Computed values

* rhombohedral GaSF in #160, atomically thin sheet, 3-layer: r2SCAN (remark: doubtful) work function Φ 2.93 eV
* L12 Ni3Sn in Pm-3m, Ca substituting for Ni, 16.7% Ca: LDA DOS within ~0.4 eV of E<sub>F</sub> 0.737 states/eV per atom
* orthorhombic CaZn<sub>2</sub>AlSi(100) surface in #44, 12.0 Å thick film: optPBE-vdW work function Φ 4.07 eV
* LiCo<sub>2</sub>O<sub>4</sub> spinel, neutral oxygen monovacancy (V<sub>O</sub>), 28-atom simulation cell: vdW-DF-cx DOS within ~0.4 eV of E<sub>F</sub> 0.915 states/eV per atom, spin polarisation in the vicinity of the Fermi level -30.64 %, total spin moment m<sub>s</sub> of the cell 2.65 Bohr magnetons, highest spin magnetic moment among all atomic sites 0.482 Bohr magnetons